Relaxed structures from a DFT study of Si on Ge's site at the Lomer edge dislocation in Ge (Fd-3m)

They can include metastable forms and reference structures, such as a clean host or a free molecule. Learned potentials proposed many of the starting structures, and made any amorphous part.

The defect in the dipole's cell (Ge559Si, charge +2), relaxed in r2SCAN:
560
Lattice="19.962 -20.1924 -2.0262 19.9653 20.1924 1.9898 0 0 16.0607" pbc="T T T"
Ge 30.611 -4.747 -0.062
Ge 20.051 -18.037 -0.019
Ge 18.173 -16.551 -0.022
Ge 22.156 -16.593 -0.023
Ge 20.5 -12.272 -0.022
Ge 24.507 -12.272 -0.025
Ge 16.601 -12.208 -0.018
Ge 12.664 -12.082 -0.015
Ge 10.648 -10.763 -0.009
Ge 14.674 -10.765 -0.016
Ge 18.574 -10.791 -0.019
Ge 22.507 -10.819 -0.025
Ge 26.574 -10.846 -0.027
Ge 8.64 -6.777 -0.006
Ge 12.641 -6.777 -0.013
Ge 16.524 -6.61 -0.017
Ge 20.403 -6.487 -0.024
Ge 24.435 -6.447 -0.027
Ge 28.567 -6.296 -0.034
Ge 32.657 -6.299 -0.036
Ge 10.642 -5.484 -0.008
Ge 6.772 -5.272 -0.006
Ge 14.513 -5.271 -0.011
Ge 18.364 -5.055 -0.02
Ge 22.345 -5.028 -0.024
Ge 26.407 -4.95 -0.028
Ge 34.814 -4.953 -0.033
Ge 9.393 -1.32 -0.009
Ge 11.886 -1.321 -0.006
Ge 5.634 -0.828 -0.003
Ge 15.646 -0.827 -0.016
Ge 1.603 -0.749 -0.001
Ge 19.685 -0.747 -0.021
Ge 23.734 -0.689 -0.025
Ge 37.49 -0.691 -0.037
Ge 27.855 -0.56 -0.035
Ge 33.376 -0.56 -0.04
Ge 19.684 -19.444 1.988
Ge 22.341 -15.16 1.985
Ge 18.363 -15.134 1.986
Ge 20.401 -13.7 1.984
Ge 24.429 -13.739 1.982
Ge 16.529 -13.578 1.99
Ge 10.642 -9.427 1.997
Ge 14.67 -9.425 1.99
Ge 18.574 -9.397 1.988
Ge 22.509 -9.367 1.982
Ge 26.579 -9.338 1.978
Ge 30.61 -9.333 1.978
Ge 8.627 -8.109 2.002
Ge 12.663 -8.108 1.996
Ge 16.601 -7.981 1.991
Ge 20.501 -7.915 1.985
Ge 24.509 -7.915 1.981
Ge 28.59 -7.817 1.976
Ge 10.64 -4.182 1.999
Ge 6.863 -3.911 2.002
Ge 14.416 -3.911 1.995
Ge 18.169 -3.639 1.985
Ge 22.159 -3.594 1.982
Ge 26.278 -3.488 1.979
Ge 34.948 -3.492 1.975
Ge 30.615 -3.235 1.97
Ge 8.866 -2.608 1.998
Ge 12.414 -2.608 2.002
Ge 5.186 -2.224 2.005
Ge 16.096 -2.221 1.993
Ge 20.053 -2.153 1.989
Ge 24.079 -2.106 1.984
Ge 37.144 -2.108 1.972
Ge 28.25 -1.964 1.982
Ge 32.977 -1.965 1.976
Ge 8.274 1.965 2.002
Ge 13.009 1.965 1.996
Ge 4.108 2.107 2.005
Ge 17.18 2.106 1.992
Ge 21.205 2.153 1.988
Ge 25.167 2.218 1.98
Ge 36.063 2.22 1.969
Ge 28.841 2.609 1.975
Ge 32.39 2.608 1.979
Ge 10.64 3.237 1.998
Ge 6.304 3.493 2.001
Ge 14.981 3.489 1.997
Ge 19.099 3.595 1.995
Ge 23.092 3.637 1.99
Ge 26.841 3.913 1.982
Ge 34.392 3.912 1.975
Ge 30.616 4.182 1.977
Ge 8.623 7.827 1.999
Ge 12.669 7.825 1.997
Ge 16.747 7.917 1.996
Ge 20.756 7.915 1.992
Ge 24.655 7.982 1.986
Ge 28.593 8.109 1.981
Ge 10.645 9.336 1.997
Ge 14.679 9.343 1.996
Ge 18.747 9.367 1.995
Ge 22.683 9.398 1.989
Ge 26.586 9.426 1.987
Ge 24.726 13.579 1.987
Ge 16.824 13.74 1.994
Ge 20.852 13.699 1.992
Ge 22.89 15.132 1.99
Ge 18.912 15.16 1.992
Ge 20.052 -18.037 3.996
Ge 22.157 -16.592 3.993
Ge 18.175 -16.549 3.994
Ge 20.5 -12.273 3.993
Ge 24.508 -12.27 3.989
Ge 16.601 -12.208 3.998
Ge 12.664 -12.083 4
Ge 10.649 -10.764 4.006
Ge 14.674 -10.765 3.999
Ge 18.574 -10.791 3.996
Ge 22.507 -10.82 3.99
Ge 26.575 -10.844 3.987
Ge 8.64 -6.777 4.009
Ge 12.64 -6.777 4.002
Ge 16.523 -6.611 3.998
Ge 20.402 -6.487 3.991
Ge 24.434 -6.448 3.988
Ge 28.562 -6.303 3.987
Ge 32.661 -6.306 3.984
Ge 10.642 -5.484 4.007
Ge 6.773 -5.272 4.009
Ge 14.512 -5.271 4.004
Ge 18.363 -5.055 3.995
Ge 22.344 -5.028 3.991
Ge 26.406 -4.951 3.988
Ge 34.816 -4.954 3.983
Ge 30.611 -4.771 3.98
Ge 9.393 -1.32 4.006
Ge 11.886 -1.321 4.009
Ge 5.634 -0.828 4.012
Ge 15.645 -0.826 3.999
Ge 1.605 -0.749 4.014
Ge 19.683 -0.747 3.995
Ge 23.731 -0.689 3.991
Ge 37.494 -0.691 3.979
Ge 27.839 -0.548 3.988
Ge 33.392 -0.549 3.983
Ge 7.862 0.549 4.01
Ge 13.418 0.549 4.004
Ge 3.76 0.691 4.013
Ge 17.527 0.69 4.001
Ge 21.575 0.747 3.997
Ge 25.613 0.827 3.993
Ge 35.619 0.828 3.98
Ge 29.37 1.322 3.984
Ge 31.862 1.321 3.986
Ge 10.644 4.773 4.006
Ge 6.439 4.955 4.008
Ge 14.85 4.952 4.004
Ge 18.913 5.029 4.001
Ge 22.895 5.054 3.996
Ge 26.744 5.273 3.988
Ge 34.483 5.274 3.983
Ge 30.614 5.484 3.984
Ge 8.594 6.308 4.006
Ge 12.693 6.306 4.005
Ge 16.822 6.449 4.004
Ge 20.856 6.487 4.001
Ge 24.733 6.612 3.995
Ge 28.616 6.778 3.99
Ge 32.615 6.779 3.983
Ge 18.747 10.82 4.002
Ge 22.682 10.792 3.996
Ge 26.582 10.766 3.994
Ge 14.679 10.851 4.001
Ge 24.655 12.209 3.995
Ge 16.747 12.273 4.002
Ge 20.754 12.273 3.999
Ge 12.667 12.373 4
Ge 23.078 16.549 3.998
Ge 19.097 16.593 4
Ge 21.201 18.037 3.996
Ge 19.684 -19.444 6.004
Ge 22.342 -15.159 6.001
Ge 18.363 -15.134 6.004
Ge 20.402 -13.699 6.001
Ge 24.43 -13.737 5.997
Ge 16.529 -13.578 6.005
Ge 10.642 -9.427 6.012
Ge 14.67 -9.425 6.005
Ge 18.573 -9.397 6.003
Ge 22.509 -9.367 5.997
Ge 26.576 -9.341 5.996
Ge 30.61 -9.334 5.994
Ge 8.627 -8.109 6.017
Ge 12.663 -8.108 6.011
Ge 16.601 -7.981 6.006
Ge 20.5 -7.915 6
Ge 24.508 -7.915 5.996
Ge 28.587 -7.823 5.995
Ge 10.64 -4.182 6.014
Ge 6.864 -3.911 6.017
Ge 14.416 -3.911 6.011
Ge 18.168 -3.639 6
Ge 22.158 -3.594 5.997
Ge 26.275 -3.488 5.995
Ge 34.95 -3.492 5.991
Ge 30.615 -3.236 5.993
Ge 8.866 -2.608 6.014
Ge 12.414 -2.608 6.017
Ge 5.186 -2.224 6.02
Ge 16.095 -2.221 6.008
Ge 20.053 -2.152 6.004
Ge 24.078 -2.105 6
Ge 37.146 -2.108 5.987
Ge 28.248 -1.964 5.996
Ge 32.98 -1.965 5.99
Ge 8.274 1.966 6.017
Ge 13.009 1.965 6.011
Ge 4.108 2.108 6.02
Ge 17.179 2.106 6.008
Ge 21.204 2.153 6.003
Ge 25.162 2.222 5.999
Ge 36.068 2.224 5.987
Ge 28.842 2.611 5.99
Ge 32.389 2.61 5.994
Ge 10.64 3.237 6.014
Ge 6.304 3.493 6.016
Ge 14.981 3.49 6.013
Ge 19.098 3.595 6.01
Ge 23.089 3.639 6.007
Ge 26.84 3.913 5.997
Ge 34.392 3.912 5.99
Ge 30.616 4.184 5.993
Ge 8.623 7.827 6.014
Ge 12.669 7.826 6.012
Ge 16.747 7.918 6.01
Ge 20.757 7.915 6.007
Ge 24.655 7.982 6.001
Ge 28.593 8.108 5.996
Ge 10.646 9.337 6.012
Ge 14.678 9.345 6.01
Ge 18.747 9.367 6.01
Ge 22.683 9.398 6.004
Ge 26.587 9.425 6.002
Ge 24.726 13.579 6.002
Ge 16.825 13.74 6.01
Ge 20.852 13.699 6.007
Ge 22.89 15.132 6.005
Ge 18.913 15.16 6.007
Ge 20.051 -18.037 8.012
Ge 18.173 -16.551 8.011
Ge 22.156 -16.593 8.008
Ge 20.5 -12.272 8.009
Ge 24.508 -12.27 8.006
Ge 16.601 -12.208 8.013
Ge 12.664 -12.082 8.016
Ge 10.649 -10.763 8.021
Ge 14.674 -10.765 8.014
Ge 18.574 -10.791 8.011
Ge 22.508 -10.819 8.005
Ge 26.575 -10.844 8.005
Ge 8.64 -6.777 8.024
Ge 12.64 -6.777 8.018
Ge 16.523 -6.611 8.013
Ge 20.402 -6.487 8.006
Ge 24.434 -6.448 8.003
Ge 28.562 -6.303 8.003
Ge 32.661 -6.306 8.001
Ge 10.642 -5.484 8.022
Ge 6.773 -5.272 8.025
Ge 14.512 -5.271 8.019
Ge 18.363 -5.055 8.01
Ge 22.344 -5.028 8.006
Ge 26.406 -4.951 8.003
Ge 34.816 -4.954 7.999
Ge 30.611 -4.771 8.005
Ge 9.393 -1.32 8.021
Ge 11.886 -1.321 8.024
Ge 5.634 -0.828 8.027
Ge 15.645 -0.826 8.015
Ge 1.605 -0.749 8.029
Ge 19.683 -0.747 8.01
Ge 23.731 -0.689 8.007
Ge 37.494 -0.691 7.995
Ge 27.839 -0.548 8.003
Ge 33.392 -0.549 7.997
Ge 7.862 0.549 8.025
Ge 13.418 0.549 8.019
Ge 3.76 0.691 8.028
Ge 17.527 0.689 8.016
Ge 21.575 0.747 8.013
Ge 25.613 0.827 8.008
Ge 35.619 0.828 7.995
Ge 29.37 1.322 7.998
Ge 31.862 1.321 8.001
Ge 10.644 4.774 8.021
Ge 6.439 4.956 8.024
Ge 14.85 4.953 8.019
Ge 18.912 5.03 8.017
Ge 22.895 5.054 8.014
Ge 26.744 5.273 8.004
Ge 34.483 5.274 7.998
Ge 30.615 5.485 8.001
Ge 8.594 6.308 8.022
Ge 12.693 6.307 8.02
Ge 16.821 6.45 8.019
Ge 20.856 6.488 8.017
Ge 24.733 6.612 8.01
Ge 28.616 6.778 8.006
Ge 32.616 6.779 7.999
Ge 14.681 10.849 8.019
Ge 18.748 10.82 8.017
Ge 22.682 10.792 8.012
Ge 26.582 10.766 8.009
Ge 24.655 12.209 8.01
Ge 16.748 12.273 8.017
Ge 20.755 12.272 8.014
Ge 12.669 12.368 8.019
Ge 23.079 16.548 8.013
Ge 19.098 16.593 8.015
Ge 21.202 18.037 8.011
Ge 19.682 -19.444 10.019
Ge 22.341 -15.159 10.016
Ge 18.363 -15.133 10.018
Ge 20.401 -13.699 10.015
Ge 24.429 -13.739 10.013
Ge 16.529 -13.578 10.02
Ge 10.642 -9.427 10.027
Ge 14.67 -9.424 10.021
Ge 18.573 -9.397 10.019
Ge 22.51 -9.367 10.013
Ge 26.578 -9.338 10.014
Ge 30.61 -9.333 10.01
Ge 8.627 -8.108 10.033
Ge 12.663 -8.108 10.027
Ge 16.601 -7.98 10.022
Ge 20.501 -7.915 10.015
Ge 24.509 -7.915 10.012
Ge 28.59 -7.818 10.014
Ge 10.64 -4.182 10.029
Ge 6.863 -3.911 10.032
Ge 14.416 -3.911 10.026
Ge 18.169 -3.639 10.016
Ge 22.159 -3.594 10.012
Ge 26.277 -3.488 10.01
Ge 34.948 -3.492 10.007
Ge 30.615 -3.234 10.015
Ge 8.866 -2.608 10.029
Ge 12.414 -2.608 10.033
Ge 5.186 -2.224 10.035
Ge 16.096 -2.221 10.024
Ge 20.053 -2.153 10.019
Ge 24.079 -2.106 10.015
Ge 37.144 -2.108 10.002
Ge 28.25 -1.964 10.01
Ge 32.978 -1.965 10.004
Ge 8.274 1.966 10.032
Ge 13.009 1.965 10.027
Ge 4.108 2.108 10.036
Ge 17.179 2.106 10.023
Ge 21.205 2.153 10.019
Ge 25.166 2.218 10.018
Ge 36.063 2.22 10.006
Ge 28.841 2.609 10.005
Ge 32.39 2.608 10.009
Ge 10.64 3.237 10.029
Ge 6.304 3.493 10.031
Ge 14.981 3.49 10.028
Ge 19.099 3.595 10.026
Ge 23.092 3.637 10.024
Ge 26.841 3.913 10.013
Ge 34.392 3.912 10.006
Ge 30.616 4.182 10.009
Ge 8.623 7.827 10.03
Ge 12.669 7.826 10.028
Ge 16.747 7.918 10.027
Ge 20.756 7.915 10.023
Ge 24.655 7.982 10.017
Ge 28.593 8.11 10.011
Ge 10.645 9.337 10.029
Ge 14.678 9.345 10.027
Ge 18.747 9.368 10.025
Ge 22.683 9.398 10.02
Ge 26.586 9.426 10.017
Ge 24.726 13.579 10.017
Ge 16.825 13.74 10.025
Ge 20.852 13.699 10.022
Ge 22.89 15.132 10.02
Ge 18.913 15.16 10.022
Ge 20.051 -18.037 12.027
Ge 18.173 -16.551 12.025
Ge 22.156 -16.593 12.023
Ge 20.5 -12.272 12.024
Ge 24.507 -12.272 12.02
Ge 16.601 -12.208 12.028
Ge 12.664 -12.082 12.031
Ge 10.648 -10.763 12.036
Ge 14.674 -10.765 12.029
Ge 18.573 -10.791 12.026
Ge 22.507 -10.819 12.02
Ge 26.574 -10.846 12.019
Ge 8.64 -6.777 12.039
Ge 12.64 -6.777 12.033
Ge 16.524 -6.61 12.028
Ge 20.403 -6.487 12.021
Ge 24.435 -6.447 12.019
Ge 28.566 -6.297 12.023
Ge 32.657 -6.299 12.021
Ge 10.642 -5.484 12.038
Ge 6.772 -5.272 12.04
Ge 14.513 -5.271 12.035
Ge 18.364 -5.055 12.025
Ge 22.345 -5.028 12.021
Ge 26.407 -4.951 12.019
Ge 34.814 -4.953 12.015
Ge 30.611 -4.749 12.046
Ge 9.393 -1.32 12.037
Ge 11.886 -1.321 12.04
Ge 5.634 -0.828 12.043
Ge 15.646 -0.827 12.03
Ge 1.603 -0.749 12.045
Ge 19.684 -0.747 12.025
Ge 23.734 -0.689 12.022
Ge 37.491 -0.691 12.01
Ge 27.854 -0.559 12.025
Ge 33.376 -0.56 12.019
Ge 7.862 0.549 12.04
Ge 13.419 0.549 12.035
Ge 3.759 0.69 12.043
Ge 17.528 0.689 12.032
Ge 21.577 0.747 12.028
Ge 25.621 0.82 12.027
Ge 35.61 0.821 12.014
Ge 29.37 1.323 12.014
Ge 31.861 1.322 12.017
Ge 10.644 4.773 12.037
Ge 6.439 4.955 12.039
Ge 14.85 4.952 12.035
Ge 18.913 5.029 12.032
Ge 22.894 5.055 12.028
Ge 26.744 5.273 12.019
Ge 34.482 5.274 12.013
Ge 30.614 5.485 12.015
Ge 8.594 6.308 12.037
Ge 12.693 6.306 12.035
Ge 16.822 6.449 12.034
Ge 20.855 6.488 12.032
Ge 24.733 6.612 12.025
Ge 28.616 6.779 12.02
Ge 32.615 6.779 12.014
Ge 18.747 10.82 12.033
Ge 22.682 10.792 12.027
Ge 26.582 10.766 12.024
Ge 14.679 10.851 12.036
Ge 24.655 12.209 12.025
Ge 16.747 12.274 12.033
Ge 20.754 12.273 12.029
Ge 12.667 12.372 12.038
Ge 23.078 16.549 12.028
Ge 19.097 16.593 12.03
Ge 21.201 18.037 12.026
Ge 19.681 -19.444 14.033
Ge 22.341 -15.159 14.031
Ge 18.363 -15.133 14.033
Ge 20.401 -13.699 14.03
Ge 24.429 -13.739 14.028
Ge 16.529 -13.578 14.036
Ge 10.642 -9.427 14.043
Ge 14.669 -9.425 14.036
Ge 18.573 -9.397 14.034
Ge 22.509 -9.367 14.028
Ge 26.576 -9.341 14.026
Ge 30.61 -9.333 14.025
Ge 8.626 -8.108 14.048
Ge 12.663 -8.108 14.042
Ge 16.601 -7.981 14.037
Ge 20.5 -7.915 14.03
Ge 24.508 -7.915 14.027
Ge 28.586 -7.822 14.025
Ge 10.64 -4.182 14.045
Ge 6.863 -3.911 14.048
Ge 14.417 -3.911 14.041
Ge 18.172 -3.639 14.031
Ge 22.166 -3.594 14.027
Ge 26.293 -3.487 14.025
Ge 34.933 -3.489 14.021
Si 30.614 -3.251 14.02
Ge 8.866 -2.608 14.044
Ge 12.415 -2.608 14.048
Ge 16.098 -2.221 14.039
Ge 20.058 -2.153 14.035
Ge 24.088 -2.106 14.03
Ge 37.136 -2.108 14.017
Ge 28.298 -1.99 14.025
Ge 32.93 -1.99 14.02
Ge 8.274 1.965 14.047
Ge 13.009 1.965 14.042
Ge 17.18 2.106 14.038
Ge 21.205 2.153 14.034
Ge 25.165 2.219 14.03
Ge 36.065 2.221 14.018
Ge 28.842 2.61 14.02
Ge 32.389 2.61 14.024
Ge 10.64 3.237 14.044
Ge 6.304 3.493 14.046
Ge 14.981 3.489 14.043
Ge 19.099 3.595 14.041
Ge 23.091 3.638 14.037
Ge 26.841 3.912 14.028
Ge 34.392 3.912 14.021
Ge 30.616 4.184 14.024
Ge 8.623 7.827 14.045
Ge 12.669 7.825 14.043
Ge 16.747 7.917 14.041
Ge 20.756 7.915 14.038
Ge 24.655 7.982 14.032
Ge 28.593 8.109 14.027
Ge 10.645 9.336 14.043
Ge 14.679 9.344 14.042
Ge 18.747 9.368 14.04
Ge 22.683 9.398 14.035
Ge 26.587 9.426 14.033
Ge 24.726 13.579 14.033
Ge 16.824 13.741 14.041
Ge 20.852 13.699 14.038
Ge 22.89 15.132 14.035
Ge 18.912 15.16 14.037
Ge 5.185 -2.224 14.05
Ge 4.108 2.108 14.051
Ge 13.419 0.549 16.05
Ge 17.528 0.689 16.047
Ge 21.577 0.747 16.043
Ge 25.622 0.819 16.034
Ge 35.61 0.821 16.021
Ge 29.37 1.322 16.028
Ge 31.861 1.322 16.031
Ge 14.85 4.952 16.05
Ge 18.913 5.029 16.047
Ge 22.894 5.055 16.043
Ge 26.744 5.273 16.034
Ge 34.482 5.274 16.028
Ge 30.614 5.485 16.031
Ge 16.822 6.449 16.049
Ge 20.855 6.488 16.047
Ge 24.733 6.612 16.04
Ge 28.616 6.779 16.036
Ge 32.615 6.779 16.029
Ge 14.681 10.848 16.049
Ge 18.747 10.82 16.048
Ge 22.682 10.792 16.042
Ge 26.582 10.766 16.039
Ge 24.654 12.209 16.04
Ge 16.747 12.273 16.048
Ge 20.754 12.273 16.044
Ge 12.67 12.368 16.05
Ge 23.076 16.549 16.043
Ge 19.091 16.593 16.045
Ge 21.198 18.036 16.042
Ge 7.862 0.549 16.055
Ge 3.759 0.69 16.058
Ge 10.644 4.773 16.052
Ge 6.438 4.955 16.054
Ge 8.594 6.308 16.052
Ge 12.693 6.306 16.05
